Calculated properties

Within Boltzmann equation in r2SCAN, AlVO4 (aluminum vanadate) (space group Cmcm, orthorhombic) (temperature: 600) is found to have a lattice thermal conductivity (κxx + κyy + κzz)/3 at 600 K in r2SCAN of 10.0 W/mK, a r2SCAN BTE phonon thermal conductivity κph in the direction of poorest heat conduction at 600 K of 9.07 W/mK, a r2SCAN Boltzmann-transport lattice thermal conductivity anisotropy (highest/lowest direction) at 600 K of 1.25, a ⟨Γ/ω⟩ (phonon BTE, r2SCAN, 600 K) of 2.4 % and an off-diagonal share of the lattice thermal conductivity at 600 K from r2SCAN Boltzmann transport of 7 %.
BaRh3Ga2 (space group P6/mmm, hexagonal) was studied in r²SCAN, where its atomic volume equals 18.3 Å3/atom.
Within r2SCAN+rVV10, In3AsSe3 (space group R3m, rhombohedral) is found to have a largest principal effective mass of holes of 1.87 m₀, a splitting between the top two valence bands at the VBM of 0.36 eV, a minimum interband spacing to the next-higher band over near-edge electron states of 1.03 eV and a minimum splitting between the top two valence bands near the VBM of 0.24 eV.
BaTaNbO6 (space group Pmc21) was studied in PBEsol, where its formation enthalpy equals -3.00 eV per atom.
Within r²SCAN, CsRuHgAs (space group P4/nmm) is found to have an electron-phonon resistivity at 300 K of 45.6 μΩ-cm.
Sr6CdH12Br2 (space group P-3) was studied in r²SCAN, where its net spin moment equals 0.00 μB/atom.
Within r²SCAN, HgAs2O6 (space group P-31m, trigonal) is found to have a density ρ of 7.15 g/cm³ and an energy relative to competing phases of -64 meV atom⁻¹.
Zr2VO5(PO4) (space group Aem2) was studied in PBEsol, where its atomic volume equals 13.9 Å3/atom.
YCo2B2C (space group I4/mmm, tetragonal) was studied in isotropic Eliashberg theory in PBEsol, where its Tc (isotropic Migdal–Eliashberg) equals 0.0 K.
GaSeI (space group Pmn21, orthorhombic) was studied in HSE06+D3, where its calculated minimum direct band gap equals 2.08 eV, its density ρ equals 5.18 g/cm³ and its energy relative to competing phases equals -17 meV atom⁻¹. Experimentally, GaSeI (phase not stated) has a density of 4.23 g/cm³.
Within isotropic Eliashberg theory in PBEsol, Pt7Al (space group P4/mmm, tetragonal) is found to have a Tc (isotropic Migdal–Eliashberg) of 0.8 K.
Within r2SCAN's bands fitted to HSE06's (with spin-orbit coupling), Ba2TiSnO6 (space group Fm-3m, cubic) (temperature: 600, bands: hse06, doping: 21) is found to have an Eg used (HSE06+SOC, < 0 for band overlap) of 4.59 eV.